Calculated properties

## CdI2-type tin diselenide, two-dimensional crystal, 1L
DFT (LDA) results
valence band maximum below the vacuum level: 6.17 eV

## AlSe (aluminum monoselenide) in C2/m
r²SCAN+D3(BJ) results
effective mass of electrons: 0.44 m₀

## TiNbAlC in P6̄m2, neutral vacancy on the Ti sublattice, 32-atom supercell, referenced to the pure elements
PET-OMat-S (machine-learned potential) results
defect formation enthalpy ΔHf: 4.79 eV

## NiPt in R3̄m, (112̄0) slab, 9.4 Å slab
DFT-PBE results
net magnetic moment μ: 0.57 μB per atom

## Li₆VBr₄Cl₄ in I4/mmm
rSCAN results
remark: doubtful: it includes the strain energy of another functional's geometry
formation energy per atom: -1.86 eV/atom

## B₂NAs in C2/m, (010) slab, 3.9 Å slab
PBE+D3(BJ) results
theoretical bandgap energy: 0.00 eV

## NaInTe₂ in I4/mcm, (101) slab, 8.1 Å slab
DFT-PBE results
remark: doubtful: it includes the strain energy of another functional's geometry
E_surf: 0.34 J m⁻²

## ordered Mg₀.₂₅Cd₀.₂₅Zn₀.₅O in Pmm2, In substitutional on Cd, -3% biaxial strain in the (100) plane ({100} in the parent tetragonal cell), 1/4 doping
DFT-PBE results
remark: doubtful: it includes the strain energy of another functional's geometry
substitutional energy: -0.51 eV

## rhombohedral cesium germanium trichloride, (112̄0) slab, 11.6 Å slab
DFT-PBEsol results
electron affinity χ: 2.99 eV

## A15 trimolybdenum silicide, neutral vacancy on the Mo sublattice, supercell of 32 atoms, under silicon-rich conditions
PET-OMAD-S (machine-learned potential) results
defect formation enthalpy ΔHf: 2.07 eV

## InGaAlSb3 in P3m1
PET-OMAD-S+D3(BJ) (machine-learned potential) results
elastic tensor component C44: 20.54 GPa
Poisson's ratio (Hill): 0.301
Vickers hardness (empirical model): 3.581 GPa
longitudinal sound velocity vl (polycrystalline): 3.932 km s⁻¹
S-wave velocity of the polycrystalline material: 2.098 km s⁻¹
Debye characteristic temperature from elastic data: 225.5 K

## Nb₅Sb₄ in I4/m, (001) slab, 7.1 Å slab
DFT-PBEsol results
DOS within ~0.2 eV of EF: 0.875 states/eV per atom

## HfCo2Si in P4/mmm, (110) surface, 3.9 Å film
DFT-PBE results
remark: doubtful: it includes the strain energy of another functional's geometry
E_surf: 1.58 J m⁻²

## Li₂HfF₆ (lithium hexafluorohafnate) in P3̄1m, (101̄0) slab, 8.6 Å slab
DFT-PBE results
theoretical bandgap energy: 7.70 eV

## ordered AlP₀.₈As₀.₂ in I4̄
rSCAN results
theoretical largest energy gap near the Fermi level: 1.908 eV
theoretical energy gap between occupied and unoccupied states: 1.908 eV

## YAgTe₂ in P4̄2₁m, (100) slab, 6.9 Å slab
HSE06@PBE results
electron affinity χ: 3.72 eV